First-principles data

When an In-vacancy complex in diamond cubic silicon (-1 charge state, S = 1, nearly D3d) is calculated with r²SCAN on HSE06 geometries, the total net spin on indium atoms is -0.02 electrons and the total net spin on silicon atoms is 2.02 electrons. When In on Zn's site next to a vacancy of Zn in wurtzite ZnO (P63mc) (charge +1, spin 1, about Cs symmetry) is calculated with HSE06, the total net spin on indium atoms is 0.00 electrons, the total net spin on oxygen atoms is 1.96 electrons and the total net spin on zinc atoms is 0.04 electrons. We ran HSE06 on a phosphorus–indium divacancy in zinc blende indium phosphide (spin-1/2 defect with charge -1 in a roughly C_3v configuration) (remark: this charge is never the stable one) and found that its total net spin on indium atoms is 0.70 electrons and its total net spin on phosphorus atoms is 0.30 electrons. We ran DD-PBE0 on HSE06 geometries on Sc at the In position in bixbyite indium(III) oxide (charge state +1, total spin 1/2, In site with CN = 6 (avg. In–O 2.19 Å), point group ≈ C1) and found that its total net spin on indium atoms is -0.03 electrons, its total net spin on oxygen atoms is 1.04 electrons and its total net spin on scandium atoms is -0.01 electrons.